| crystal | symmetry | case | functional | remark | result |
|---|---|---|---|---|---|
| fivefold site of GaF3(01-12) | - | reaction Ga* + 3 F* + 2 CO(g) → Ga vacancy + GaF3(CO)2(g) at a top Ga atom (originally bonded to 5 F), 2.01 nm² cell | r²SCAN+rVV10 | not checked against measurements | overall reaction energy per atom removed 3.75 eV |
| wurtzite AlN | P63mc | C on N's site next to Li on Al's site, charge 0, spin 1/2, about Cs symmetry, nucleus: N with 4 Al at 1.86 to 1.88 Å, 2.79 Å from the atom with the most spin, mean of 2 alike | PBEsol on HSE06 geometries | this charge is never the stable one | isotropic part of the nitrogen-14 hyperfine tensor 1.59 MHz; dipolar hyperfine coupling T of ¹⁴N (A∥ = A_iso + 2T) 1.71 MHz; quadrupolar coupling constant CQ for nitrogen-14 0.47 MHz; site spin magnetisation (Voronoi-cell integration) 0.030 electrons |
| amorphous In-Ga-Zn-O (In:Ga:Zn = 3:1:1) | - | In atom (bonded to 6 O; 3.75 Å from the defect) at interstitial H (charge -1; as H on metal; nearest metals Zn at 1.9 Å, In at 1.9 Å, In at 2.1 Å, In at 3.1 Å and In at 3.2 Å) | DFT-r2SCAN | such values missed their lab check, which had only other elements; a learned potential made the glass; usually not the lowest form at this charge; includes a lasting rearrangement of the glass | ¹¹⁵In NMR quadrupolar coupling parameter C_Q 230 MHz; ηQ 0.86 |
| beta-trisilicon tetranitride | - | Ir interstitial, charge -2, spin 1/2, about C3h symmetry, nucleus: Ir with 3 Si at 2.45 Å and 3 N at 2.57 Å, part of the defect and with the most spin | DFT-HSE06 | transition-metal guests' couplings missed their lab check; this charge is never the stable one; much of the isotropic part may be the PAW potential's error; the PAW potential made test molecules' isotropic parts too large; the orbital term is left out, and may be large; the isotropic part lacks core polarization; in a test radical the isotropic part was over 25% off the all-electron value | ¹⁹³Ir A-tensor principal component of least magnitude 2078 MHz; intermediate-magnitude principal value of the ¹⁹³Ir hyperfine tensor 2086 MHz; iridium-193 hyperfine tensor eigenvalue with the largest absolute value 2086 MHz |
| Nb-doped ZnO (P63mc, 1.39% of Zn sites substituted, 5.9×10²⁰ cm⁻³) | - | periodic array of neutral dopants, at the undoped r2SCAN lattice, site symmetry m, no spin-orbit coupling | TASK on r²SCAN geometries | not checked against measurements; another form is close in energy, and other methods may prefer it | band center of the minority-spin Nb d impurity band in the conduction band relative to E_VBM 4.77 eV; onset of the minority-spin Nb d-derived conduction-band states above the VBM 4.42 eV; upper band edge of the Nb d level (minority spin) in the CB above the VB edge 5.02 eV; occupancy of the minority-spin Nb d level in the conduction band 0.0 %; Nb weight of the minority-spin Nb d level in the CB 56 % |
| hafnium zirconate | No. 7 | Ta on the Hf site, polar orthorhombic phase, Hf and Zr in alternate (001) planes, charge -2, spin 1/2, about C1 symmetry, nucleus: Zr with 7 O at 2.04 to 2.25 Å, 3.4 Å from the atom with the most spin | r²SCAN on HSE06 geometries | hardly checked against measurements for such a metal; this charge is never the stable one; the isotropic part lacks core polarization; in a test radical the isotropic part was over 25% off the all-electron value | anisotropic component (A∥ − A_iso)/2 of the ⁹¹Zr hyperfine tensor 0.88 MHz |
| an O vacancy with 2 N in place of 2 O beside it near the interface of amorphous La2O3 on amorphous SiO2 | - | 0.5 Å into the amorphous La2O3 from interface 1 | HISS | one site in one model; not checked against measurements | E_pass (N2 and O2 molecular references, < 0 if exothermic) at EF = E_midgap of amorphous La2O3 6.49 eV |
| gaseous MoO2HCl | - | name: chlorohydridodioxomolybdenum | binary-encounter-Bethe (BEB) theory on Hartree-Fock orbitals with an ωB97M-V threshold | not checked against measurements | kiz (Maxwellian, Te = 2 eV) 6.6e-17 m³/s; kiz (Maxwellian, Te = 3 eV) 8.6e-16 m³/s; kiz (Maxwellian, Te = 5 eV) 7.8e-15 m³/s |